Computed values

Calculations on LaPtGe3 (I4mm) with r2SCAN yield a volume per atom of 20 Å3/atom.

With r²SCAN+rVV10, we obtain for Ca(H2PO4)2·H2O (P-1) a ⟨V_Bader⟩(Ca) of 11.6 Å^3, a ⟨V_Bader⟩(H) of 1.5 Å^3, a ⟨V_Bader⟩(P) of 2.8 Å^3 and a ⟨V_Bader⟩(O) of 16.8 Å^3.

Calculations on Al5Si (P-62m, No. 189) with r2SCAN yield a 3p-projected electron count per Al site in the occupied bands of 2.0, an Al 3p-band center vs. E_F (occupied states) of -4.82 eV, a 3p-projected electron count per Si site in the occupied bands of 2.6 and a Si 3p-band center vs. E_F (occupied states) of -4.44 eV.

Calculations on C15H17Cl2NO (Cc) with HSE06 yield a calculated band gap of 4.5 eV.

Calculations on YCoZn (Amm2, No. 38) with r2SCAN yield a heat of formation of -0.2 eV per atom.

With HSE06, we obtain for Na7Al(CO3)2(HCO3)2F4 (P-1, No. 2) a calculated band gap of 7.0 eV.

With r2SCAN, we obtain for YNb2Ni9 (R-3m, No. 166) a ⟨V_Bader⟩(Y) of 13.6 Å^3, a ⟨V_Bader⟩(Nb) of 14.4 Å^3 and a ⟨V_Bader⟩(Ni) of 12.5 Å^3.

With r²SCAN+U, we obtain for Rb2UI2Br4 (C2/m, No. 12) a shortest U–Br distance of 2.77 Å, a shortest U–I distance of 3.05 Å and a shortest Rb–Br distance of 3.61 Å.

Calculations on potassium tetrabromogallate (R3c, No. 161) with r²SCAN+rVV10 yield a calculated smallest direct gap of 4.17 eV.

Calculations on CdSb2F8 (C2/m, No. 12) with r²SCAN+rVV10 yield a 4d-projected electron count per Cd site in the occupied bands of 9.9, a centre of gravity of the occupied Cd 4d states with respect to the top of the valence band of -5.99 eV, a 5s-projected electron count per Sb site in the occupied bands of 1.7, a centre of gravity of the occupied Sb 5s states with respect to the top of the valence band of -4.94 eV, a 5p-projected electron count per Sb site in the occupied bands of 1.1 and a centre of gravity of the occupied Sb 5p states with respect to the top of the valence band of -3.81 eV.

With HSE06, we obtain for Co4SnS8 (F-43m, No. 216) a calculated band gap of 1.4 eV.

With r2SCAN, we obtain for NbCo2Ir (P4/mmm, No. 123) a 4d-projected electron count per Nb site in the occupied bands of 4.3, a Nb 4d-band center vs. E_F (occupied states) of -3.42 eV, a 3d-projected electron count per Co site in the occupied bands of 7.8, a Co 3d-band center vs. E_F (occupied states) of -1.97 eV, a 5d-projected electron count per Ir site in the occupied bands of 7.9 and an Ir 5d-band center vs. E_F (occupied states) of -3.55 eV.

Calculations on YSiS3 (P21/c, No. 14) with r2SCAN yield an energy separation between the two highest valence bands of 0.23 eV.

With r2SCAN, we obtain for Sc3RhSi3 (Pnma, No. 62) a volume per atom of 17 Å3/atom.

With r²SCAN+U+rVV10, we obtain for Mo2Br8Cl (C2/m, No. 12) an average net Bader charge per Mo atom of 1.74 e, an average net Bader charge per Br atom of -0.36 e and an average net Bader charge per Cl atom of -0.63 e.

With r2SCAN, we obtain for Ta3WB4 (Pm) a σ_abs/V for a small spherical nanoparticle in water at λ = 400–700 nm of 14 μm²/μm³ and a σ_abs/V for a small spherical nanoparticle in water at λ = 700–1350 nm of 5.3 μm²/μm³.

With r2SCAN, we obtain for Mn3Co (I4/mmm, No. 139) a density of states at the Fermi level of 0.45 per eV per atom.

With r2SCAN, we obtain for SrYIn6 (P4/mmm, No. 123) a ⟨V_Bader⟩(Sr) of 18.9 Å^3, a ⟨V_Bader⟩(Y) of 17.7 Å^3 and a ⟨V_Bader⟩(In) of 28.8 Å^3.

Calculations on Li4AgGaAl2 (P-4m2, No. 115) with r2SCAN yield a reflectance at a wavelength of 450 nm of 49 %, a reflectance at a wavelength of 550 nm of 38 %, a reflectance at a wavelength of 633 nm of 38 % and a reflectance at a wavelength of 650 nm of 39 %.

With r2SCAN, we obtain for NbMnGe (P4/nmm, No. 129) a magnetic moment of 0.8 μB per atom.

With r²SCAN+rVV10, we obtain for In3TeSe3 (R-3, No. 148) a ⟨V_Bader⟩(In) of 22.5 Å^3, a ⟨V_Bader⟩(Te) of 37.0 Å^3 and a ⟨V_Bader⟩(Se) of 33.8 Å^3.

Calculations on SrGaSbO5 (C2/c, No. 15) with r2SCAN yield a volume per atom of 13 Å3/atom.

Calculations on Na2HfWO6 (R-3, No. 148) with r2SCAN yield a 5d-projected electron count per Hf site in the occupied bands of 1.7, a centre of gravity of the occupied Hf 5d states with respect to the top of the valence band of -3.07 eV, a 5d-projected electron count per W site in the occupied bands of 3.0, a centre of gravity of the occupied W 5d states with respect to the top of the valence band of -4.20 eV, a 2p-projected electron count per O site in the occupied bands of 5.0 and a centre of gravity of the occupied O 2p states with respect to the top of the valence band of -2.12 eV.

Calculations on LiAuI3 (P-1, No. 2) with r²SCAN+rVV10 yield a ⟨V_Bader⟩(Li) of 4.1 Å^3, a ⟨V_Bader⟩(Au) of 26.5 Å^3 and a ⟨V_Bader⟩(I) of 45.2 Å^3.

With r²SCAN+rVV10, we obtain for IrSb3S6 (P21/m, No. 11) a rate of change of the band gap with pressure of -77.1 meV/GPa, a calculated V(dE_g/dV) of 2.54 eV, a calculated direct-gap volume deformation potential a_V of -0.01 eV and a K of 32.9 GPa.

With r2SCAN, we obtain for holmium aluminium borate (R32, No. 155) an average net Bader charge per Ho atom of 2.28 e, an average net Bader charge per Al atom of 2.61 e, an average net Bader charge per B atom of 2.43 e and an average net Bader charge per O atom of -1.65 e.

Calculations on RaLaBr4 (C2/c, No. 15) with r²SCAN+rVV10 yield a radium 6d density of states at the Fermi energy per eV per radium atom of 0.014, a lanthanum 5d density of states at the Fermi energy per eV per lanthanum atom of 0.27, a lanthanum 4f density of states at the Fermi energy per eV per lanthanum atom of 0.22 and a bromine 4p density of states at the Fermi energy per eV per bromine atom of 0.003.

With r2SCAN, we obtain for YRh2Ga3 (P6/mmm) a color coordinate L* of 71, a CIE 1976 a* coordinate of -3, a CIELAB b* of 4 and a C*_ab of 5.

Calculations on Rb2ThPuS4 (P2/m) with r²SCAN+rVV10 yield a volume per atom of 29 Å3/atom.

Calculations on Tl2CdSnBr6 (R3, No. 146) with r²SCAN+rVV10 yield a heat of formation of -0.9 eV per atom.

With r2SCAN, we obtain for sodium yttrium diphosphate (P21, No. 4) an average net Bader charge per Na atom of 0.90 e, an average net Bader charge per Y atom of 2.38 e, an average net Bader charge per P atom of 3.89 e and an average net Bader charge per O atom of -1.58 e.

With r2SCAN, we obtain for ScCu4Si2 (R-3m, No. 166) a scandium 3d density of states at the Fermi energy per eV per scandium atom of 0.74, a copper 3d density of states at the Fermi energy per eV per copper atom of 0.14 and a silicon 3p density of states at the Fermi energy per eV per silicon atom of 0.49.